Simulation summary

Compound  Symmetry  Case  Theory  Remark  Result
Rh$_{2}$Si  Pnma  Co$_{2}$Si prototype, b < a < c setting, [100] tensile loading, other stresses relaxed to zero  r2SCAN meta-GGA  -  true stress at 1% tensile strain 0.85 GPa; true stress at 2.5% tensile strain 2.03 GPa; true stress at 5% tensile strain 3.66 GPa; true stress at 7.5% tensile strain 5.11 GPa; true stress at 10% tensile strain 6.67 GPa; true stress at 12.5% tensile strain 8.48 GPa
NbN  Fm-3m  in uniaxial strain normal to (110), lateral lattice held  r2SCAN meta-GGA  in r2SCAN the structure is unstable, or nearly so, even before it's strained  true stress at 36% tensile strain 49.7 GPa; true stress at 39% tensile strain 49.7 GPa; true stress at 42% tensile strain 49.4 GPa; true stress at 45% tensile strain 48.8 GPa; true stress at 48% tensile strain 48.0 GPa
silicon carbide  P6$_{3}$mc  6H structure, tensile strain applied along [0001], other strain components free to relax  r2SCAN meta-GGA  -  true stress at 1% tensile strain 5.58 GPa; true stress at 2.5% tensile strain 13.5 GPa; true stress at 5% tensile strain 25.2 GPa; true stress at 7.5% tensile strain 35.0 GPa; true stress at 10% tensile strain 42.3 GPa; true stress at 12.5% tensile strain 47.1 GPa
SiO2  P41212  α-cristobalite structure, in tension along [001], other stresses relaxed  r2SCAN meta-GGA  past the first instability in r2SCAN  true stress at 30% tensile strain 28.2 GPa; true stress at 32.5% tensile strain 32.3 GPa; true stress at 35% tensile strain 36.5 GPa; true stress at 37.5% tensile strain 40.7 GPa; true stress at 40% tensile strain 44.9 GPa; true stress at 42.5% tensile strain 49.1 GPa
ZrN  Fm-3m  in tension along [111], other stresses relaxed  RPBE  -  true stress at 15% tensile strain 42.9 GPa; true stress at 17.5% tensile strain 49.2 GPa
ruthenium monosilicide  Pm-3m  constant hydrostatic P = −2 GPa, tension ∥ [111], other σ$_{ij}$ relaxed, σ and ε referenced to the state under P alone  DFT (PBEsol)  past the first instability in r2SCAN  true stress at 22.5% tensile strain 20.8 GPa; true stress at 25% tensile strain 20.9 GPa; true stress at 27.5% tensile strain 21.0 GPa; true stress at 30% tensile strain 21.0 GPa; true stress at 32.5% tensile strain 20.8 GPa; true stress at 35% tensile strain 20.8 GPa
zirconium trialuminide  I4/mmm  D0₂₃, [110] tension, lattice free to relax in all other stress components  RPBE  -  true stress at 15% tensile strain 15.4 GPa; true stress at 17.5% tensile strain 15.7 GPa; true stress at 20% tensile strain 15.4 GPa
cadmium telluride  F-43m  uniaxial strain ε$_{zz}$, z ⊥ (111), ε$_{xx}$ = ε$_{yy}$ = ε$_{xy}$ = 0  DFT (PBEsol)  -  true stress at 1.2% tensile strain 0.80 GPa; true stress at 3% tensile strain 1.96 GPa; true stress at 6% tensile strain 3.70 GPa; true stress at 9% tensile strain 5.15 GPa; true stress at 12% tensile strain 6.14 GPa; true stress at 14.2% tensile strain 6.43 GPa
silicon nitride  P31c  α-Si$_{3}$N$_{4}$-type, uniaxial-stress tension in the [10-10] direction, remaining stresses relaxed  DFT (PBEsol)  -  true stress at 1% tensile strain 3.35 GPa; true stress at 2.5% tensile strain 8.45 GPa; true stress at 5% tensile strain 17.0 GPa; true stress at 7.5% tensile strain 25.5 GPa; true stress at 10% tensile strain 33.7 GPa; true stress at 12.5% tensile strain 41.2 GPa
Mo5Si3  I4/mcm  W5Si3-type structure, in tension along [001], other stresses relaxed  DFT (PBEsol)  -  true stress at 1% tensile strain 3.42 GPa; true stress at 2.5% tensile strain 8.02 GPa; true stress at 5% tensile strain 14.3 GPa; true stress at 7.5% tensile strain 19.0 GPa
tungsten  Im-3m  ordered substitutional alloy with Sb occupying 1/16 of the W sites, charge-neutral W$_{15}$Sb cell with Pm-3m symmetry, uniaxial tensile loading along [100], all other stress components relaxed to zero  r2SCAN meta-GGA  -  true stress at 1% tensile strain 3.33 GPa; true stress at 2.5% tensile strain 7.85 GPa; true stress at 5% tensile strain 14.3 GPa; true stress at 7.5% tensile strain 19.3 GPa; true stress at 10% tensile strain 22.6 GPa; true stress at 12.5% tensile strain 24.4 GPa
tantalum trialuminide  I4/mmm  TiAl3-type (D022) structure, pulled in tension along [001] under a constant hydrostatic pressure of 4 GPa, other stresses allowed to relax, with stress and strain zeroed at the pressurized state  DFT (PBEsol)  -  true stress at 1% tensile strain 2.91 GPa; true stress at 2.5% tensile strain 7.04 GPa; true stress at 5% tensile strain 13.4 GPa; true stress at 7.5% tensile strain 18.9 GPa; true stress at 10% tensile strain 23.7 GPa; true stress at 12.5% tensile strain 27.6 GPa
Si  Fd-3m  ordered alloy with S on 1 of 16 Si sites, neutral Si15S cell of symmetry R3m, in tension along [111], other stresses relaxed  r2SCAN meta-GGA  the cell distorts with no load, and only one orientation of that was followed; a metastable form, as the cell has a lower one with no load  true stress at 1% tensile strain 1.55 GPa; true stress at 2.5% tensile strain 3.81 GPa; true stress at 5% tensile strain 7.33 GPa; true stress at 7.5% tensile strain 10.5 GPa
cobalt  Fm-3m  tensile axis ∥ [100], all other σ$_{ij}$ = 0  DFT (PBEsol)  past the first instability in PBEsol  true stress at 45% tensile strain 40.6 GPa; true stress at 47.5% tensile strain 40.1 GPa
ZnO  P63mc  wurtzite structure, in uniaxial strain normal to (11-20), lateral lattice held  r2SCAN meta-GGA  past the first instability in r2SCAN  true stress at 21% tensile strain 27.5 GPa; true stress at 24% tensile strain 27.6 GPa; true stress at 27% tensile strain 26.9 GPa
rhodium aluminide  Pm-3m  tensile axis ∥ [111], all other σ$_{ij}$ = 0  r2SCAN meta-GGA  -  true stress at 15% tensile strain 22.1 GPa